We ran DFT-r2SCAN on the interface between PtSi3 and amorphous Al2O3 (remark: a learned potential made the glass; this method failed a lab check: effective work function on HfO₂) and found that its effective work function is 4.12 eV.
We ran DFT-r2SCAN on the interface between Pt3Cr and amorphous SiO2 (remark: a learned potential made the glass) and found that its effective work function is 4.92 eV, its work function of the parted electrode is 4.95 eV and its unrelaxed work of separation is 0.870 J/m².
We ran DFT-r2SCAN on Pt3Ir on amorphous SiO2 (remark: a learned potential made the glass) and found that its effective work function is 5.15 eV, its work function of the parted electrode is 5.37 eV and its unrelaxed work of separation is 0.464 J/m².
When the interface between Fe3Os and amorphous Al2O3 is calculated with DFT-r2SCAN (remark: a learned potential made the glass; this method failed a lab check: effective work function on HfO₂), the effective work function is 4.52 eV.
When BaTi on amorphous ZrO2 is calculated with DFT-r2SCAN (remark: a learned potential made the glass; this method failed a lab check: effective work function on HfO₂), the effective work function is 3.55 eV.
We ran DFT-r2SCAN on Pt3Sr on amorphous SiO2 (remark: a learned potential made the glass) and found that its effective work function is 3.35 eV, its work function of the parted electrode is 2.26 eV and its unrelaxed work of separation is 1.38 J/m².
When the interface between Hf3Ga and amorphous HfO2 is calculated with DFT-r2SCAN (remark: a learned potential made the glass; this method failed a lab check: effective work function on HfO₂), the effective work function is 3.61 eV.
We ran DFT-r2SCAN on the interface between Sr3Ti and amorphous ZrO2 (remark: a learned potential made the glass; this method failed a lab check: effective work function on HfO₂) and found that its effective work function is 3.55 eV.
We ran DFT-r2SCAN on the interface between Ti3Ag and amorphous ZrO2 (remark: a learned potential made the glass; this method failed a lab check: effective work function on HfO₂) and found that its effective work function is 3.72 eV.
We ran DFT-r2SCAN on CrRh on amorphous Al2O3 (remark: a learned potential made the glass; this method failed a lab check: effective work function on HfO₂) and found that its effective work function is 4.42 eV.
We ran DFT-r2SCAN on the interface between MoRh and amorphous ZrO2 (remark: a learned potential made the glass; this method failed a lab check: effective work function on HfO₂) and found that its effective work function is 4.25 eV.
We ran DFT-r2SCAN on Hf3Ni on amorphous SiO2 (remark: a learned potential made the glass) and found that its effective work function is 3.66 eV, its work function of the parted electrode is 3.49 eV and its unrelaxed work of separation is 3.10 J/m².
When HfNb on amorphous SiO2 is calculated with DFT-r2SCAN (remark: a learned potential made the glass), the effective work function is 3.74 eV, the work function of the parted electrode is 3.50 eV and the unrelaxed work of separation is 3.06 J/m².
When the interface between Cd and amorphous Al2O3 is calculated with DFT-r2SCAN (remark: a learned potential made the glass; this method failed a lab check: effective work function on HfO₂), the effective work function is 3.79 eV.
When the interface between Au3Hf and amorphous Al2O3 is calculated with DFT-r2SCAN (remark: a learned potential made the glass; this method failed a lab check: effective work function on HfO₂), the effective work function is 4.36 eV.
When the interface between Tl and amorphous ZrO2 is calculated with DFT-r2SCAN (remark: a learned potential made the glass; this method failed a lab check: effective work function on HfO₂), the effective work function is 3.83 eV.
We ran DFT-r2SCAN on the interface between Ru3Cr and amorphous ZrO2 (remark: a learned potential made the glass; this method failed a lab check: effective work function on HfO₂) and found that its effective work function is 4.33 eV.
When Au3Si on amorphous ZrO2 is calculated with DFT-r2SCAN (remark: a learned potential made the glass; this method failed a lab check: effective work function on HfO₂), the effective work function is 4.32 eV.
When the interface between AlSb and amorphous ZrO2 is calculated with DFT-r2SCAN (remark: a learned potential made the glass; this method failed a lab check: effective work function on HfO₂), the effective work function is 3.70 eV.
We ran DFT-r2SCAN on PtSi3 on amorphous HfO2 (remark: a learned potential made the glass; this method failed a lab check: effective work function on HfO₂) and found that its effective work function is 3.80 eV.
We ran DFT-r2SCAN on the interface between La3Ir and amorphous ZrO2 (remark: a learned potential made the glass; this method failed a lab check: effective work function on HfO₂) and found that its effective work function is 3.58 eV.
We ran DFT-r2SCAN on Ni3Ir on amorphous ZrO2 (remark: a learned potential made the glass; this method failed a lab check: effective work function on HfO₂) and found that its effective work function is 4.46 eV.
When Ta3Re on amorphous ZrO2 is calculated with DFT-r2SCAN (remark: a learned potential made the glass; this method failed a lab check: effective work function on HfO₂), the effective work function is 3.97 eV.
We ran DFT-r2SCAN on the interface between CrPt and amorphous ZrO2 (remark: a learned potential made the glass; this method failed a lab check: effective work function on HfO₂) and found that its effective work function is 4.41 eV.
When the interface between Ga3Ba and amorphous SiO2 is calculated with DFT-r2SCAN (remark: a learned potential made the glass), the effective work function is 2.80 eV, the work function of the parted electrode is 2.28 eV and the unrelaxed work of separation is 1.29 J/m².
When IrMg on amorphous Al2O3 is calculated with DFT-r2SCAN (remark: a learned potential made the glass; this method failed a lab check: effective work function on HfO₂), the effective work function is 3.42 eV.
When the interface between Zr3Nb and amorphous HfO2 is calculated with DFT-r2SCAN (remark: a learned potential made the glass; this method failed a lab check: effective work function on HfO₂), the effective work function is 3.56 eV.
When the interface between Ni3Hf and amorphous SiO2 is calculated with DFT-r2SCAN (remark: a learned potential made the glass), the effective work function is 4.18 eV, the work function of the parted electrode is 4.14 eV and the unrelaxed work of separation is 1.26 J/m².
When Al3Mg on amorphous Al2O3 is calculated with DFT-r2SCAN (remark: a learned potential made the glass; this method failed a lab check: effective work function on HfO₂), the effective work function is 3.53 eV.
We ran DFT-r2SCAN on the interface between Os3Ni and amorphous HfSiO4 (remark: a learned potential made the glass; this method failed a lab check: effective work function on HfO₂) and found that its effective work function is 4.67 eV.
We ran DFT-r2SCAN on AlW on amorphous Al2O3 (remark: a learned potential made the glass; this method failed a lab check: effective work function on HfO₂) and found that its effective work function is 3.73 eV.
When the interface between FeNb and amorphous HfO2 is calculated with DFT-r2SCAN (remark: a learned potential made the glass; this method failed a lab check: effective work function on HfO₂), the effective work function is 3.72 eV.